DFT results

crystal & system & theory & remark & wave number (harmonic) [cm-1] \\
\hline
α-cristobalite SiO$_{2}$(101) surface with 4.9 single silanol groups per nm² & band of the symmetric C-H stretch of CH2 bonded to two C (mixed with the C-H stretch of CH2 bonded to two C; the lower in wavenumber of 2 such; one mode per cell) at the reacting site after the step O-H* + Ir(EtCp)(cod) → O-Ir(cod)* + EtCpH (cod = 1,5-cyclooctadiene), 1.6 nm² per periodic cell & rev-vdW-DF2 & such values missed their lab check in r2SCAN+rVV10; the product may have lower forms & 2908 \\